Compound, System, Functional, Remark, "Core-level C 1s binding-energy shift (relative to C bonded to 2 H, O and C in gaseous Hf(OEt)4) [eV]"
OH-terminated α-cristobalite SiO2(101) bearing 4.9 single Si–OH groups per square nanometer, "C atom (in C4H11HfO3; bonded to 2 H, O and C; one of 2 alike) of the adsorbed product of the step O-Hf(OEt)3* + H2O → O-Hf(OH)(OEt)2* + EtOH (earlier: Hf(OEt)4 monomer binds at O-H and loses OEt as EtOH), coverage 0.61 per nm²", PBEsol ΔSCF on r2SCAN+rVV10 geometries, not checked against measurements; the product may have lower forms, -0.08